When ordered In0.25Ga0.75As0.125P0.125Sb0.75 (space group Imm2) is calculated with DFT-PBEsol, the energy of mixing ΔE_mix (reference states: InGa3PSb3 and InGa3AsSb3, both in space group Amm2) is 0.354 meV/atom.